Formula, Space group, Case, Method, Remark, Result
CaLa2Pd3, P4/mmm, "Y substituting for La, 1 in 8", r2SCAN+D3(BJ)-ATM, -, mean density of states in a window of roughly ±0.4 eV centred on E_F 0.576 states/eV per atom
In5Bi(10-10) slab, R32, 9.9 Å thin film, HSE12s, "doubtful: the cells may differ in a second way, such as a distortion that only some of them made, so their differences needn't come from the stated change", mean density of states in a window of roughly ±0.2 eV centred on E_F 0.321 states/eV per atom